G0W0+BSE run on β-beryllia, (110)-plane biaxial strain: +1% finished: binding energy of the lowest Q = 0 exciton = 0.713 eV, index of refraction n at a wavelength of 589 nm accounting for electron-hole attraction = 1.706 [lab value: unstrained BeO (hexagonal, P63mc): refractive index 1.719 (293 K); unstrained BeO (wurtzite, P63mc): exciton binding energy 175 meV, or 0.175 eV]
G0W0+BSE run on magnesium metatitanate (space group No. 12), with the lattice vectors of MgSiO3 finished: binding energy of the lowest Q = 0 exciton = 1.484 eV, first bright exciton energy EX = 4.965 eV, index of refraction n at a wavelength of 589 nm accounting for electron-hole attraction = 1.951 [lab value: unstrained MgTiO3 (geikielite (hexagonal), R-3): refractive index 2.19 (mean index)]
HSE06+BSE run on lithium mercury bromide Li2HgBr4 (space group No. 121), under 1.5 GPa pressure finished: binding energy of the lowest Q = 0 exciton = 0.591 eV, first bright exciton energy EX = 2.730 eV, index of refraction n at a wavelength of 589 nm accounting for electron-hole attraction = 2.260
HSE06+BSE run on cesium potassium gold chloride CsK3AuCl3 (space group No. 221) finished: binding energy of the lowest Q = 0 exciton = 1.979 eV, index of refraction n at a wavelength of 589 nm accounting for electron-hole attraction = 1.971
HSE06+BSE run on bronze-phase titania finished: binding energy of the lowest Q = 0 exciton = 0.557 eV, first bright exciton energy EX = 4.011 eV, index of refraction n at a wavelength of 589 nm accounting for electron-hole attraction = 2.480 [lab value: TiO2 (phase not stated): refractive index 2.7 (at 632 nm, 298 K); TiO2 (rutile, P42/mnm): exciton binding energy 4 meV]
HSE06+BSE run on cubic CaHfF6 finished: binding energy of the lowest Q = 0 exciton = 3.525 eV, first bright exciton energy EX = 6.767 eV, index of refraction n at a wavelength of 589 nm accounting for electron-hole attraction = 1.464
HSE06+BSE run on Ba2SrCaC4O12 (space group No. 6) finished: binding energy of the lowest Q = 0 exciton = 2.532 eV, index of refraction n at a wavelength of 589 nm accounting for electron-hole attraction = 1.739
HSE06+BSE run on potassium gold sulfide KAuS (space group No. 63) finished: binding energy of the lowest Q = 0 exciton = 0.568 eV
HSE06+BSE run on CaZrSiGeO7 (space group No. 1) finished: binding energy of the lowest Q = 0 exciton = 1.028 eV, first bright exciton energy EX = 5.434 eV, index of refraction n at a wavelength of 589 nm accounting for electron-hole attraction = 1.918
G0W0+BSE run on BaTaNbO6 (space group Cm) finished: binding energy of the lowest Q = 0 exciton = 1.130 eV, first bright exciton energy EX = 5.318 eV, index of refraction n at a wavelength of 589 nm accounting for electron-hole attraction = 1.987
HSE06+BSE run on cesium yttrium mercury fluoride CsYHgF6 (space group No. 149), +2% [0001] uniaxial strain, lateral dimensions fixed finished: binding energy of the lowest Q = 0 exciton = 2.314 eV, first bright exciton energy EX = 3.783 eV, index of refraction n at a wavelength of 589 nm accounting for electron-hole attraction = 1.539
HSE06+BSE run on insoluble anhydrite (calcium sulphate), -0.8% uniaxial strain parallel to [100] finished: binding energy of the lowest Q = 0 exciton = 1.512 eV, first bright exciton energy EX = 7.294 eV, index of refraction n at a wavelength of 589 nm accounting for electron-hole attraction = 1.711 [lab value: unstrained CaSO4 (anhydrite, Cmcm): refractive index 1.575 (at 589 nm, single listed index)]
HSE06+BSE run on lead metatantalate (space group No. 12) finished: binding energy of the lowest Q = 0 exciton = 0.571 eV, first bright exciton energy EX = 4.105 eV, index of refraction n at a wavelength of 589 nm accounting for electron-hole attraction = 2.213
HSE06+BSE run on magnesium hafnate (space group No. 148) finished: binding energy of the lowest Q = 0 exciton = 0.995 eV, first bright exciton energy EX = 5.380 eV, index of refraction n at a wavelength of 589 nm accounting for electron-hole attraction = 2.077
HSE06+BSE run on rubidium tellurite (space group No. 150), (0001)-plane biaxial strain: -1.5% finished: binding energy of the lowest Q = 0 exciton = 1.784 eV, first bright exciton energy EX = 3.435 eV, index of refraction n at a wavelength of 589 nm accounting for electron-hole attraction = 1.833
HSE06+BSE run on silver zirconium fluoride Ag3ZrF7 (space group No. 8) finished: binding energy of the lowest Q = 0 exciton = 1.400 eV, first bright exciton energy EX = 2.811 eV